We ran r²SCAN on Hf3Cr2Ga6 in Pmmn and found that its Cr spin moment magnitude (with SOC) is 2.96 μB.

When Pa2PBr2 in C2/m is calculated with r2SCAN+rVV10, the Pa spin moment magnitude (with SOC) is 0.53 μB.

We ran r2SCAN+U on UCdTlCl6 in P-31c and found that its U spin moment magnitude (with SOC) is 2.61 μB and its total spin moment (SOC included) is 2.90 μB per formula unit.

We ran r2SCAN+U on SrCoCmO4 in I4mm and found that its abs(ms) on Cm (SOC) is 6.22 μB.